First-principles data

| compound | symmetry | theory | result |
|---|---|---|---|
| MnSc3Se6 | R-3 | HSE06 hybrid DFT | theoretical band gap 0.5 eV |
| Y2Zn15Ga2 | R-3m | r2SCAN meta-GGA | smallest zinc–zinc separation d_min 2.51 Å; smallest gallium–gallium separation d_min 2.54 Å; first-neighbor distance r(Y–Ga) 3.03 Å |
| CsAlP2SeS6 | C2 | r2SCAN+rVV10 | energy offset between the first and second valence bands 0.11 eV |
| MgPt2Cu | I4/mmm | r2SCAN meta-GGA | CIE 1976 lightness 79; CIELAB a* (+ red, − green) 4; CIE 1976 b* coordinate 1; chroma in the CIE L*a*b* colour space 4 |